Computed values

| Crystal | Symmetry | System | Theory | Remark | Result |
|---|---|---|---|---|---|
| Hf3VSe8 | C2/m | sheet, 2 layers | PBE+D3(BJ) | doubtful | electronic DOS in a window of about ±0.2 eV centered on the Fermi energy 0.487 states/eV per atom |
| Cd₃SSe₂ | I4̄m2, no. 119 | - | PBEsol | doubtful: it includes the strain energy of another functional's geometry | ΔE_f -0.6 eV atom⁻¹ |
| V3Bi2 | R-3m | - | rev-vdW-DF2 | - | electronic DOS in a window of about ±0.4 eV centered on the Fermi energy 0.942 states/eV per atom |
| MgIn3 | R-3m | - | r2SCAN | - | average volume per atom 24 A^3/atom |
| ordered AuBr₀.₅Cl₀.₅ | I4₁md, no. 109 | - | PBE | - | electron band mass 1.07 m₀ |
| α-quartz GeO₂(0001) surface | - | 7.7 Å thin film | LDA | - | EA 5.9 eV |
| TaWS3Te | P3m1 | neutral W interstitial, 24-atom cell, from the pure elements | rev-vdW-DF2 | - | defect formation energy 1.0 eV |
| Pb₂SnSe₂Te(100) surface | Imm2, no. 44 | 4.4 Å thin film | HSE06 | - | theoretical smallest valence-to-conduction band gap at the same k-point 1.669 eV |